{"compound": "GaSb (space group F-43m) doped with 5.5×10²⁰ cm⁻³ O occupying 3.12% of the Sb sublattice", "system": "neutral-dopant supercell, cell held at the pristine r2SCAN+rVV10 lattice, point symmetry 3m at the site, spin-orbit coupling omitted", "method": "LAK on r2SCAN geometries", "remark": "not checked against measurements; another form is close in energy, and other methods may prefer it; its carriers are neither clearly free nor bound", "calculated mean energy of the in-gap dopant band (VBM = 0) [eV]": 0.55, "calculated low-energy edge of the impurity band in the forbidden gap, measured from the VB top [eV]": 0.00, "calculated upper edge of the dopant-induced band in the gap with respect to the valence-band maximum [eV]": 0.75, "fractional occupation of the impurity band in the band gap [%]": 50, "percentage oxygen character of the dopant-induced band in the gap [%]": 5, "combined contribution of the sites adjacent to the O dopant to the in-gap defect band [%]": 27}
{"compound": "Ge:S (Fd-3m, 3.12 at.% substitutional, N_S = 1.4×10²¹ cm⁻³)", "system": "periodic dopants in the neutral charge state, undoped r2SCAN lattice vectors, spin-orbit effects omitted, bottom of the conduction band taken at L", "method": "TASK on r2SCAN geometries", "remark": "not checked against measurements; its carriers are neither clearly free nor bound", "calculated mean energy of the in-gap dopant band (VBM = 0) [eV]": 0.91, "calculated low-energy edge of the impurity band in the forbidden gap, measured from the VB top [eV]": 0.16, "calculated upper edge of the dopant-induced band in the gap with respect to the valence-band maximum [eV]": 1.19, "fractional occupation of the impurity band in the band gap [%]": 93, "percentage sulfur character of the dopant-induced band in the gap [%]": 13, "combined contribution of the sites adjacent to the S dopant to the in-gap defect band [%]": 39}